First-principles data

At the r2SCAN on r2SCAN+rVV10 geometries level, intact adsorbed ZrCp(NMe2)3 on adsorbate-free CoSi2(111) cut to expose an intact Si-Co-Si sandwich layer (coverage 0.91 per nm²) shows a post-adsorption work function φ of 3.28 eV.